Within PBEsol (partly with r²SCAN force constants) + T-matrix, tin substituting for silicon (Sn_Si) in 4H-SiC (4H structure, h site of the Si sublattice, charge-neutral defect) (remark: not checked against measurements; from a small supercell, whose images affect the defect strongly) is found to have a frequency of resonant phonon scattering of 4.5 THz.